With r²SCAN, we obtain for a neutral In vacancy (site 1 of 6) in In6P2AsSb3 (Pmm2) (24-atom cell) an average displacement of first-nearest-neighbor atoms away from the defect site of -0.051 Å and a maximum atomic displacement in the host lattice of 0.185 Å.
With r²SCAN, we obtain for a neutral Al vacancy in RuRhAlSi (F-43m) (32-atom cell) an average displacement of first-nearest-neighbor atoms away from the defect site of 0.015 Å and a maximum atomic displacement in the host lattice of 0.062 Å.
Calculations on a neutral missing Se atom (v_Se) in Sc5Se4 (No. 87) (calculated in a cell of 27 atoms) with r²SCAN yield an average displacement of first-nearest-neighbor atoms away from the defect site of -0.050 Å and a maximum atomic displacement in the host lattice of 0.109 Å.
Calculations on a neutral missing O atom (v_O) (5-fold site) in Fr2TlTaO4 (No. 44) (calculated in a cell of 32 atoms) with HSE06 yield an average displacement of first-nearest-neighbor atoms away from the defect site of -0.093 Å and a maximum atomic displacement in the host lattice of 0.551 Å.
With r²SCAN, we obtain for a neutral Zn antisite on the Mg site (Zn_Mg) (site 1 of 2) in MgZnSiO4 (No. 12) (calculated in a cell of 28 atoms) an average displacement of first-nearest-neighbor atoms away from the defect site of 0.025 Å and a maximum atomic displacement in the host lattice of 0.028 Å.
Calculations on a neutral Si-on-Mo antisite in Ta3MoSi2C6 (P3m1) (48-atom cell) with r²SCAN yield an average displacement of first-nearest-neighbor atoms away from the defect site of -0.134 Å and a maximum atomic displacement in the host lattice of 0.177 Å.
With r²SCAN, we obtain for a neutral Ga antisite on the As site (Ga_As) in Ga2NAs (No. 160) (calculated in a cell of 28 atoms) an average displacement of first-nearest-neighbor atoms away from the defect site of -0.020 Å and a maximum atomic displacement in the host lattice of 0.145 Å.
Calculations on a neutral missing Co atom (v_Co) (next to 5 Ga and 3 Mn) in MnCo3Ga2 (No. 164) (calculated in a cell of 36 atoms) with r²SCAN yield an average displacement of first-nearest-neighbor atoms away from the defect site of -0.043 Å and a maximum atomic displacement in the host lattice of 0.091 Å.
Calculations on a neutral missing Co atom (v_Co) (site 2 of 4) in Zr3Co8Ni (No. 8) (calculated in a cell of 36 atoms) with r²SCAN (remark: doubtful: the result may have an error that comes from the set-up or the analysis) yield an average displacement of first-nearest-neighbor atoms away from the defect site of -0.029 Å.
With r²SCAN, we obtain for a neutral Bi antisite on the Sc site (Bi_Sc) in ScBiO3 (No. 148) (calculated in a cell of 30 atoms) an average displacement of first-nearest-neighbor atoms away from the defect site of 0.169 Å and a maximum atomic displacement in the host lattice of 0.690 Å.
With r²SCAN, we obtain for a neutral missing S atom (v_S) (site 2 of 5) in ordered Cd0.4Zn0.6S (No. 8) (calculated in a cell of 30 atoms) an average displacement of first-nearest-neighbor atoms away from the defect site of -0.181 Å and a maximum atomic displacement in the host lattice of 0.903 Å.
With PBEsol, we obtain for a neutral Pd vacancy in CmPd3 (Pm-3m) (32-atom cell) an average displacement of first-nearest-neighbor atoms away from the defect site of -0.018 Å and a maximum atomic displacement in the host lattice of 0.074 Å.
With r²SCAN, we obtain for a neutral La antisite on the Pd site (La_Pd) (8-fold site) in La2Pd3Zn4Al (No. 115) (calculated in a cell of 30 atoms) an average displacement of first-nearest-neighbor atoms away from the defect site of 0.203 Å and a maximum atomic displacement in the host lattice of 0.275 Å.
Calculations on a neutral missing Al atom (v_Al) (site 2 of 3) in In2GaAl3P6 (No. 156) (calculated in a cell of 36 atoms) with r²SCAN yield an average displacement of first-nearest-neighbor atoms away from the defect site of -0.007 Å and a maximum atomic displacement in the host lattice of 0.347 Å.
Calculations on a neutral Se antisite on the S site (Se_S) (site 3 of 3) in ordered W0.25Mo0.75S0.75Se1.25 (No. 1) (calculated in a cell of 24 atoms) with HSE06+D3 yield an average displacement of first-nearest-neighbor atoms away from the defect site of 0.021 Å and a maximum atomic displacement in the host lattice of 0.030 Å.
With r²SCAN, we obtain for a neutral Cu antisite on the Ni site (Cu_Ni) (next to 1 Cu and 11 Ni) in Ni8Cu (No. 139) (calculated in a cell of 27 atoms) an average displacement of first-nearest-neighbor atoms away from the defect site of 0.011 Å and a maximum atomic displacement in the host lattice of 0.019 Å.